A film, in (100) orientation, of Mg4PdAl intermetallic (approximately 10 Å thick, with Cd on the outermost Mg sites) was studied in rev-vdW-DF2, where its density of electronic states g(E) within roughly 0.2 eV on either side of the Fermi level equals 0.418 states/eV per atom. CsCoF3 (P63/mmc) was studied in DFT (LDA), where its density of electronic states g(E) within roughly 0.2 eV on either side of the Fermi level equals 0.968 states/eV per atom, its spin polarisation near the Fermi level equals -100 % and its highest spin magnetic moment among all atomic sites equals 2.684 μB. Within TM, a two-dimensional crystal of rhombohedral Lu2PbCl2 (lutetium lead chloride) (#166) (1 layer thick) is found to have a density of electronic states g(E) within roughly 0.2 eV on either side of the Fermi level of 0.215 states/eV per atom. The (100) facet of tetragonal Mg5LaY2 intermetallic (#139) (10.6-Å-thick slab) was studied in DFT-r2SCAN, where its density of electronic states g(E) within roughly 0.2 eV on either side of the Fermi level equals 1.077 states/eV per atom. Within HLE17, a film, in (0001) orientation, of Mg2CuAl intermetallic (thickness ≈ 13 Å, indices referred to the ordered cell) is found to have a density of electronic states g(E) within roughly 0.2 eV on either side of the Fermi level of 0.335 states/eV per atom. Within HSE12s, the (010) facet of orthorhombic Sr3Mg2Au3Sn intermetallic (#38) (6.7-Å-thick slab) is found to have a density of electronic states g(E) within roughly 0.2 eV on either side of the Fermi level of 0.507 states/eV per atom. The (0001) facet of rhombohedral Fe4CoAl2 intermetallic (#166) (11.5-Å-thick slab) was studied in vdW-DF2, where its density of electronic states g(E) within roughly 0.2 eV on either side of the Fermi level equals 0.971 states/eV per atom, its spin polarisation near the Fermi level equals -23.70 % and its highest spin magnetic moment among all atomic sites equals 2.595 μB. The (010) facet of orthorhombic Pd4Au3 intermetallic (#71) (9.9-Å-thick slab) was studied in DFT-PBEsol, where its density of electronic states g(E) within roughly 0.2 eV on either side of the Fermi level equals 1.272 states/eV per atom. Within r²SCAN+rVV10, the (11-20) facet of hexagonal Ni3GeSi (#187) (7.6-Å-thick slab) is found to have a density of electronic states g(E) within roughly 0.2 eV on either side of the Fermi level of 0.499 states/eV per atom. Within DFT-r2SCAN, the (10-10) facet of hexagonal MgNi intermetallic (#194) (4.3-Å-thick slab) is found to have a density of electronic states g(E) within roughly 0.2 eV on either side of the Fermi level of 0.720 states/eV per atom. The (100) facet of tetragonal Sc2Zn intermetallic (#139) (8.1-Å-thick slab) was studied in DFT-HSE06, where its density of electronic states g(E) within roughly 0.2 eV on either side of the Fermi level equals 0.707 states/eV per atom. The (110) facet of tetragonal Hf2PdCu intermetallic (#123) (9.2-Å-thick slab) was studied in DFT-HSE06, where its density of electronic states g(E) within roughly 0.2 eV on either side of the Fermi level equals 0.761 states/eV per atom. Within DFT-PBEsol, the (100) surface of YPdBC (P4/nmm) (7.4 Å film) is found to have a density of electronic states g(E) within roughly 0.2 eV on either side of the Fermi level of 0.249 states/eV per atom. cubic VWCr2 intermetallic (#225) was studied in DFT-PBEsol, where its density of electronic states g(E) within roughly 0.2 eV on either side of the Fermi level equals 0.557 states/eV per atom, its Fermi velocity averaged over the Fermi surface equals 5.186 10⁵ m/s, its arithmetic mean of the Voigt and Reuss shear moduli equals 115.2 GPa, its Hill Young's modulus EH equals 302.9 GPa, its C11 equals 495.7 GPa and its C12 equals 161.7 GPa. Within r²SCAN+SOC, tetragonal Ti2RhSi2 (titanium rhodium silicide) (#127) is found to have a density of electronic states g(E) within roughly 0.2 eV on either side of the Fermi level of 0.502 states/eV per atom. Within r²SCAN+SOC, the (111) facet of cubic Pd6Ag2B (palladium silver boride) (#225) (13.9-Å-thick slab) is found to have a density of electronic states g(E) within roughly 0.2 eV on either side of the Fermi level of 0.385 states/eV per atom. Within MS1, a (100) film of HfTi2Al2 (about 7 Å thick (on the ordered crystal's own axes), with In for the outermost Al) is found to have a density of electronic states g(E) within roughly 0.2 eV on either side of the Fermi level of 1.010 states/eV per atom. Within DFT-HSE06, the (100) facet of tetragonal CaRuIrSi2 (calcium ruthenium iridium silicide) (#119) (6.2-Å-thick slab) is found to have a density of electronic states g(E) within roughly 0.2 eV on either side of the Fermi level of 0.350 states/eV per atom. The (110) facet of tetragonal HfTiMoPd intermetallic (#99) (4.6-Å-thick slab) was studied in DFT-PBEsol, where its density of electronic states g(E) within roughly 0.2 eV on either side of the Fermi level equals 1.147 states/eV per atom. tetragonal TaRuCu2 intermetallic (#139) was studied in DFT-PBEsol, where its density of electronic states g(E) within roughly 0.2 eV on either side of the Fermi level equals 0.394 states/eV per atom, its Fermi velocity averaged over the Fermi surface equals 4.434 10⁵ m/s, its arithmetic mean of the Voigt and Reuss shear moduli equals 76.97 GPa, its Hill Young's modulus EH equals 207.5 GPa, its C11 equals 309.3 GPa and its C12 equals 242.2 GPa. hexagonal Ca3Mg3In2 intermetallic (#189) was studied in TM, where its density of electronic states g(E) within roughly 0.2 eV on either side of the Fermi level equals 0.608 states/eV per atom. Within optB88-vdW, the (100) facet of tetragonal Zr4NiGa intermetallic (#97) (13.3-Å-thick slab) is found to have a density of electronic states g(E) within roughly 0.2 eV on either side of the Fermi level of 1.248 states/eV per atom. Within DFT-PBEsol, the (001) facet of orthorhombic CoGa2Al6 intermetallic (#71) (12.4-Å-thick slab) is found to have a density of electronic states g(E) within roughly 0.2 eV on either side of the Fermi level of 0.422 states/eV per atom. The (010) facet of orthorhombic Cr5Fe3 intermetallic (#65) (7.9-Å-thick slab) was studied in DFT-PBEsol (remark: doubtful: the cells may be in different spin or electronic states, so their differences needn't come from the stated change), where its density of electronic states g(E) within roughly 0.2 eV on either side of the Fermi level equals 1.026 states/eV per atom, its spin polarisation near the Fermi level equals 7.12 % and its highest spin magnetic moment among all atomic sites equals 2.594 μB.